Simulation summary

1. amorphous Ga2O3 (a-Ga2O3), Ga atom (neighbours O at 1.86, 1.88, 1.89 and 1.92 Å; nearest metal Ga at 2.99 Å; 3.99 Å from the defect) at an O vacancy with one H 3.0 Å away (charge 0; as H on metal; the missing O was bonded to 3 Ga; the metals nearest to the vacant site are Ga at 1.2 Å, Ga at 1.8 Å, Ga at 2.5 Å, Ga at 3.1 Å and Ga at 3.2 Å): r²SCAN (remark: not checked against measurements; a learned potential made the glass; this method's Ga and In couplings were 30 to 70% too small in two measured radicals; the isotropic part lacks core polarization; this form is never the stable one in HSE06) isotropic ⁶⁹Ga hyperfine coupling 42.5 MHz, principal ⁶⁹Ga hyperfine value (smallest in size) 40.2 MHz, principal ⁶⁹Ga hyperfine value (middle in size) 41.1 MHz, principal ⁶⁹Ga hyperfine value (largest in size) 46.1 MHz